Computed values

| formula | symmetry | case | theory | remark | result |
|---|---|---|---|---|---|
| (Nd, Al) co-substituted perovskite BaTiO3 (1 Nd on Ba sites and 1 Al on Ti sites per 8 formula units) | - | one quasi-random cell, stress-free, space group R3m, pseudocubic axes a ≤ b ≤ c | LDA | not checked against measurements | a-axis lattice constant 3.918 angstrom; lattice constant b 3.918 angstrom; cell parameter along the c axis 3.918 angstrom; V_f.u. 60.13 Å³; average bond angle at the anions bridging octahedra 175.4 degrees; maximum deviation of the cell angles from 90° 0.1 degrees |
| reaction SiH3N(CH3)2* → N(CH3)2* + SiH3* on Si-terminated TaSi2(10-12) precovered with 3.9 N(CH3)2 per nm² | - | 1.53 nm² cell | RPBE//rev-vdW-DF2 | the barrier may be far too high, as the path may not begin at the reactant's lowest pose; the layer rearranges into a higher form than its reference, and a lower one may exist; a lower path, on which other bonds change too, may exist | apparent activation energy relative to the gas-phase reactant 2.32 eV |
| single Ir atom inserted into an amorphous SiCN:H network with 21 at.% H | - | mean over cells' lowest sites | HSE06 on r2SCAN geometries | not checked against measurements; the glass is a bond-switching model; the guest binds to a flaw of the glass in some cells; an electronic state is unsure | triple donor level (3+/2+) above E_v 0.26 eV; double donor level (2+/+) above E_v 0.36 eV |
| AlCl3* dissociation into AlCl2* and Cl* on Al-terminated Al3Ta(110) with 7.2 preadsorbed Br atoms per nm² | - | 1.4 nm² cell | harmonic transition-state theory on RPBE//rev-vdW-DF2 | the surface itself rearranges; the layer has a lower arrangement that the search missed; may include a further rebuilding of the surface; may be too fast, as any rise to the separated fragments isn't counted; the reactant is unbound in this method, so this means little | log10 of the forward rate coefficient in s⁻¹ at 200 °C 4.0; log10 of the forward rate coefficient in s⁻¹ at 300 °C 5.4; log10 of the forward rate coefficient in s⁻¹ at 400 °C 6.4 |
| C | Fd-3m | Be on C's site next to a vacancy of C, net spin 1 μB at charge +1 and 0 μB at charge 0 | DD-r2SCAN + one-dimensional multiphonon theory with HSE06 coupling | such values missed their lab check badly, and real capture can be far faster | hole capture cross section by direct multiphonon emission at 300 K for the defect in charge state 0 6.5e-17 cm² |
| BN | F-43m | Mg on B's site next to a vacancy of N, charge 0, atom: N with 3 B at 1.50 Å and 1 Mg at 1.91 Å, 1.9 Å from the defect | r2SCAN | the vacancy's electrons may be shared out unevenly | ground-state Bader charge of N -2.23 e; Bader charge difference Δq of N (defective minus pristine crystal) -0.04 e |
| amorphous SiO2 on monolayer MoS2 | - | Si atom (bonded to 4 O at 1.58 to 1.80 Å; 2.7 Å from the defect's centre; 3.8 Å into the amorphous SiO2 from the interface) at an O vacancy (charge +2; 1.8 Å into the amorphous SiO2 from the interface) in a stack | HSE06 ΔSCF on HSE06+D3(BJ) geometries | atoms' shifts narrowly missed their lab check; one small model of the interface; includes a wider rearrangement of the stack; the frozen core made Si's shifts 12% too large in test molecules | ΔE_B(Si 2p) relative to the same atom in the defect-free system 2.16 eV |
| SiO2(101) surface in the α-cristobalite phase with a silanol number of 4.9 OH/nm² (single silanols) | - | etch step (*O)3Si(CH3) + Cl(g) → (*O)3Si(CH2•) + HCl(g) (Cl• taking H), 1.63 nm² cell | HSE06-D3(BJ)//r2SCAN+rVV10 with a ωB97M-V cluster correction | r2SCAN+rVV10 missed its lab check on barriers; semilocal DFT tends to lower or remove radicals' barriers; the product is barely a minimum | reverse activation barrier with respect to the adsorbed final state 0.14 eV |